[HSE06-D3(BJ)//r²SCAN+rVV10] amorphous Si₂N₂O with NH₂, OH and NH surface densities of 1.7, 3.4 and 3.4 nm⁻², respectively, etch step (*NH)2(*O)SiF + HF(g) → (*NH)2SiF2 + *OH (HF breaking the Si-O back bond, with a neighbouring group of the surface as the proton's relay), Si–F = 1.59 Å, Si–O = 1.64 Å and Si–N = 1.69/1.71 Å at the reacting Si before scission of its 1.64 Å bond, 1.18 nm² supercell (remark: its edge-sharing tetrahedra may be unusually reactive; one patch of a glass that a learned potential made; one site of one small amorphous model; the surface is metastable, as it has a lower form): calculated gap of the thin slab with its surface states (with the products adsorbed) = 5.26 eV
[HSE06-D3(BJ)//r²SCAN+rVV10] α-cristobalite SiO2(101) with 4.9 single silanols per nm², reaction O-H* + ZrBr4 → O-ZrBr3* + HBr (first ligand exchange), 1.63 nm² cell: calculated gap of the thin slab with its surface states (before the step) = 7.75 eV, highest occupied level of the slab (before the step, relative to vacuum) = -9.19 eV, lowest unoccupied level of the slab (before the step, relative to vacuum) = -1.44 eV, calculated gap of the thin slab with its surface states (after the step, with any gaseous product gone) = 4.84 eV, highest occupied level of the slab (after the step, with any gaseous product gone, relative to vacuum) = -8.17 eV, lowest unoccupied level of the slab (after the step, with any gaseous product gone, relative to vacuum) = -3.33 eV
[HSE06-D3(BJ)//r²SCAN+rVV10] germanium (100) surface in the 2×1 reconstruction with one hydrogen atom at each end of every dimer, etch step (*Ge)2GeF2 + HF(g) + HF(g) → (*Ge)GeF3 + *GeH + HF(g) (HF breaking the Ge-Ge back bond, with a second HF as the proton's relay; once the site has reacted with 1 HF), lateral cell size: 1.28 nm² (remark: its k-points omit Γ, so the gap may be too wide): calculated gap of the thin slab with its surface states (before the step) = 1.84 eV, highest occupied level of the slab (before the step, relative to vacuum) = -5.46 eV, lowest unoccupied level of the slab (before the step, relative to vacuum) = -3.62 eV, calculated gap of the thin slab with its surface states (at the transition state) = 1.72 eV, calculated gap of the thin slab with its surface states (after the step, with any gaseous product gone) = 1.85 eV, highest occupied level of the slab (after the step, with any gaseous product gone, relative to vacuum) = -5.67 eV
[HSE06-D3(BJ)//r²SCAN+rVV10] otherwise Cl-covered Si(001)-2×1, reaction F* + H* → HF(g) (recombinative desorption) at the two atoms of one dimer (Si-F and Si-H), 2.36 nm² cell (remark: its k-points omit Γ, so the gap may be too wide): calculated gap of the thin slab with its surface states (before the step) = 2.29 eV, highest occupied level of the slab (before the step, relative to vacuum) = -6.66 eV, lowest unoccupied level of the slab (before the step, relative to vacuum) = -4.38 eV, calculated gap of the thin slab with its surface states (after the step, with any gaseous product gone) = 1.55 eV, highest occupied level of the slab (after the step, with any gaseous product gone, relative to vacuum) = -6.30 eV, lowest unoccupied level of the slab (after the step, with any gaseous product gone, relative to vacuum) = -4.75 eV
[HSE06-D3(BJ)//r²SCAN+rVV10] clean GaAs(110) surface, etch step *AsH2 + *AsH → *As + AsH3(g) (AsH3 forming from AsH2 and a neighbouring AsH; once the site has reacted with 3 HBr), lateral cell size: 1.35 nm² (remark: its k-points omit Γ, so the gap may be too wide; the product's form varies between like surfaces): calculated gap of the thin slab with its surface states (after the step, with any gaseous product gone) = 1.98 eV, highest occupied level of the slab (after the step, with any gaseous product gone, relative to vacuum) = -6.28 eV, lowest unoccupied level of the slab (after the step, with any gaseous product gone, relative to vacuum) = -4.30 eV
[HSE06-D3(BJ)//r²SCAN+rVV10] amorphous Si₃N₄ surface terminated with 4.3 NH₂ and 4.3 NH per nm², etch step (*N)2(*NH)SiF + HCl(g) → (*N)(*NH)SiClF + *NH (HCl breaking the Si-N back bond (to *N)), at the silicon atom that originally has one 1.61 Å Si-F bond and 1.70, 1.78 and 1.82 Å Si-N bonds, losing the 1.78 Å bond, 1.16 nm² per cell (remark: its edge-sharing tetrahedra may be unusually reactive; one patch of a glass that a learned potential made; one site of one small amorphous model; the surface is metastable, as it has a lower form): calculated gap of the thin slab with its surface states (with the products adsorbed) = 4.62 eV
[HSE06-D3(BJ)//r²SCAN+rVV10] adsorbate-free amorphous Al₂O₃, etch step *Al + *OH + HBr(g) → *Al-Br + H2O(g) (HBr turning OH into H2O; once the site has reacted with 1 HBr), at a site with one Al that starts bonded to O at 1.78, O at 1.78, O at 1.86, O at 1.89 and O at 1.90 Å, 1.11 nm² cell (remark: one patch of a glass that a learned potential made): calculated gap of the thin slab with its surface states (before the step) = 4.83 eV, highest occupied level of the slab (before the step, relative to vacuum) = -7.75 eV, lowest unoccupied level of the slab (before the step, relative to vacuum) = -2.92 eV, calculated gap of the thin slab with its surface states (at the transition state) = 4.85 eV, calculated gap of the thin slab with its surface states (after the step, with any gaseous product gone) = 4.85 eV, highest occupied level of the slab (after the step, with any gaseous product gone, relative to vacuum) = -7.92 eV
[HSE06-D3(BJ)//r²SCAN+rVV10] dimerized Si₀.₅Ge₀.₅(100)-(2×1) with all dimer atoms singly capped by chlorine, etch step (*Si)2SiCl2 + HCl(g) → (*Si)SiCl3 + *SiH (HCl breaking the Si-Si back bond; once the site has reacted with 1 HCl), attack on the 2.38 Å bond of Si, initial distances to Cl, Cl, Si and Si of 2.06, 2.07, 2.36 and 2.38 Å respectively, 1.22 nm² slab cell (remark: includes the strain of a crowded layer; its k-points omit Γ, so the gap may be too wide; one random arrangement of the alloy; other bonds change too): calculated gap of the thin slab with its surface states (at the transition state) = 1.83 eV
[HSE06-D3(BJ)//r²SCAN+rVV10] clean InP(110), reaction In(CH3)3(g) → In(CH3)2* + CH3* (dissociative adsorption; In(CH3)2 goes to the P atom and CH3 to the In atom) at two top atoms that face each other across a trough (bare In and bare P), 1.47 nm² cell (remark: its k-points omit Γ, so the gap may be too wide): calculated gap of the thin slab with its surface states (before the step) = 2.37 eV, highest occupied level of the slab (before the step, relative to vacuum) = -5.83 eV, lowest unoccupied level of the slab (before the step, relative to vacuum) = -3.46 eV, calculated gap of the thin slab with its surface states (with the products adsorbed) = 2.26 eV
[HSE06-D3(BJ)//r²SCAN+rVV10] bare (112̄0) face of AlN, reaction GeH4(g) → GeH3* + H* (dissociative adsorption; GeH3 goes to the N atom and H to the Al atom) at two bonded surface atoms (bare Al and bare N), computational cell spanning 1.07 nm^2 (remark: its k-points omit Γ, so the gap may be too wide): calculated gap of the thin slab with its surface states (before the step) = 4.75 eV, highest occupied level of the slab (before the step, relative to vacuum) = -6.55 eV, lowest unoccupied level of the slab (before the step, relative to vacuum) = -1.80 eV, calculated gap of the thin slab with its surface states (at the transition state) = 4.22 eV, calculated gap of the thin slab with its surface states (with the products adsorbed) = 4.00 eV
[r²SCAN+rVV10] clean GaN(101̄0) surface, etch step *Ga + *NH2 + HBr(g) → *Ga-Br + NH3(g) (HBr turning NH2 into NH3; once the site has reacted with 2 HBr), lateral cell size: 0.99 nm²: calculated gap of the thin slab with its surface states (before the step) = 2.04 eV, calculated gap of the thin slab with its surface states (after the step, with any gaseous product gone) = 1.89 eV